Computed values

* Ba₂Cu(AsO₄)₂ (space group No. 2): r²SCAN As–O nearest-neighbor distance 1.68 Å, Cu–O nearest-neighbor distance 1.93 Å, Ba–O nearest-neighbor distance 2.73 Å
* LaMg₂Ge₂ (space group No. 123): r²SCAN minimum Ge–Ge interatomic distance 2.43 Å, Mg–Ge nearest-neighbor distance 2.79 Å, La–Ge nearest-neighbor distance 3.31 Å
* SrIr4Ga2Ge4 (space group I-42m): r²SCAN Ir–Ge nearest-neighbor distance 2.37 Å, Ir–Ga nearest-neighbor distance 2.63 Å, Sr–Ge nearest-neighbor distance 3.23 Å
* Pd₄Pt₄In (space group No. 139): r²SCAN minimum Pt–Pt interatomic distance 2.77 Å, minimum Pd–Pd interatomic distance 2.78 Å, Pd–In nearest-neighbor distance 2.79 Å
* Ba2SnTe4 (space group P21/c): r2SCAN+rVV10 Sn–Te nearest-neighbor distance 2.75 Å, Ba–Te nearest-neighbor distance 3.41 Å
* Ba₂GaAsP (space group No. 59): r2SCAN+rVV10 Ga–As nearest-neighbor distance 2.41 Å, Ga–P nearest-neighbor distance 2.45 Å, Ba–As nearest-neighbor distance 3.33 Å
* CuCo₃S₈ (space group No. 148): r²SCAN minimum S–S interatomic distance 2.08 Å, Co–S nearest-neighbor distance 2.30 Å, Cu–S nearest-neighbor distance 2.43 Å
* ScTi₃As₂ (space group No. 107): r²SCAN minimum Ti–Ti interatomic distance 2.65 Å, Sc–As nearest-neighbor distance 2.67 Å, Ti–As nearest-neighbor distance 2.68 Å
* Rb₂LaPaTe₄ (space group No. 10): r2SCAN+rVV10 Pa–Te nearest-neighbor distance 3.17 Å, La–Te nearest-neighbor distance 3.23 Å, Rb–Te nearest-neighbor distance 3.60 Å
* LaRhIrGa₂ (space group No. 119): r²SCAN Ir–Ga nearest-neighbor distance 2.47 Å, Rh–Ga nearest-neighbor distance 2.47 Å, La–Ga nearest-neighbor distance 3.32 Å
* Nb₆Cu₇ (space group No. 166): r²SCAN minimum Nb–Nb interatomic distance 2.44 Å, minimum Cu–Cu interatomic distance 2.46 Å, Nb–Cu nearest-neighbor distance 2.75 Å
* TaPd₁₂Ga₃ (space group No. 123): r²SCAN Pd–Ga nearest-neighbor distance 2.67 Å, minimum Pd–Pd interatomic distance 2.74 Å, Ta–Pd nearest-neighbor distance 2.74 Å
* SrCaZr₂O₆ (space group No. 65): r²SCAN Zr–O nearest-neighbor distance 2.08 Å, Ca–O nearest-neighbor distance 2.54 Å, Sr–O nearest-neighbor distance 2.57 Å
* CuAg₃Au₂ (space group No. 2): r²SCAN Cu–Au nearest-neighbor distance 2.70 Å, Cu–Ag nearest-neighbor distance 2.74 Å, minimum Ag–Ag interatomic distance 2.78 Å
* RhNb₄S₈ (space group No. 194): r²SCAN Rh–S nearest-neighbor distance 2.42 Å, Nb–S nearest-neighbor distance 2.45 Å
* BiCu₂Se₃ (space group No. 9): r2SCAN+rVV10 Cu–Se nearest-neighbor distance 2.37 Å, Bi–Se nearest-neighbor distance 2.72 Å
* Mg₂HfZn₃ (space group No. 123): r²SCAN Mg–Zn nearest-neighbor distance 2.80 Å, Hf–Zn nearest-neighbor distance 2.86 Å
* CsRbAgBi (space group No. 11): r2SCAN+rVV10 Ag–Bi nearest-neighbor distance 2.77 Å, Rb–Bi nearest-neighbor distance 3.76 Å, Cs–Rb nearest-neighbor distance 3.87 Å
* Tl₂InGaTe₄ (space group No. 121): r2SCAN+rVV10 Ga–Te nearest-neighbor distance 2.66 Å, In–Te nearest-neighbor distance 2.81 Å, minimum Tl–Tl interatomic distance 3.52 Å
* Mg₃TcH₇ (space group No. 194): r²SCAN Tc–H nearest-neighbor distance 1.74 Å, Mg–H nearest-neighbor distance 1.91 Å
* Ac2CuRuO6 (space group I4/m): r²SCAN Ru–O nearest-neighbor distance 1.95 Å, Cu–O nearest-neighbor distance 2.03 Å, Ac–O nearest-neighbor distance 2.59 Å
* Zn₅Al (space group No. 12): r²SCAN minimum Zn–Zn interatomic distance 2.71 Å, Zn–Al nearest-neighbor distance 2.73 Å
* BS₂F₃ (space group No. 15): r2SCAN+rVV10 B–F nearest-neighbor distance 1.31 Å, minimum S–S interatomic distance 1.97 Å
* K₂Pb₂Te₂S (space group No. 12): r2SCAN+rVV10 Pb–S nearest-neighbor distance 2.80 Å, Pb–Te nearest-neighbor distance 3.06 Å, K–S nearest-neighbor distance 3.14 Å
* InCrSnCl6 (space group P312): r2SCAN+U+rVV10 Cr–Cl nearest-neighbor distance 2.37 Å, Sn–Cl nearest-neighbor distance 2.83 Å, In–Cl nearest-neighbor distance 3.09 Å
* HfCuSi (space group No. 139): r²SCAN Cu–Si nearest-neighbor distance 2.46 Å, Hf–Si nearest-neighbor distance 2.70 Å
* RbAgLaCl₅ (space group No. 15): r2SCAN+rVV10 Ag–Cl nearest-neighbor distance 2.58 Å, La–Cl nearest-neighbor distance 2.76 Å, Rb–Cl nearest-neighbor distance 3.20 Å
* NiB₂O₄ (space group No. 122): r2SCAN+U B–O nearest-neighbor distance 1.45 Å, Ni–O nearest-neighbor distance 1.94 Å
* Pd₂PtZn (space group No. 123): r²SCAN minimum Pd–Pd interatomic distance 2.74 Å, Pt–Zn nearest-neighbor distance 2.74 Å
* Co₈RuSe₈ (space group No. 225): r²SCAN Co–Se nearest-neighbor distance 2.32 Å, Ru–Se nearest-neighbor distance 2.48 Å
* CrV(PO4)2F2 (space group P-1): r2SCAN+U P–O nearest-neighbor distance 1.50 Å, V–O nearest-neighbor distance 1.81 Å, V–F nearest-neighbor distance 1.88 Å, Cr–O nearest-neighbor distance 1.95 Å
* CsKIrF₆ (space group No. 149): r²SCAN Ir–F nearest-neighbor distance 1.95 Å, K–F nearest-neighbor distance 2.62 Å, Cs–F nearest-neighbor distance 3.01 Å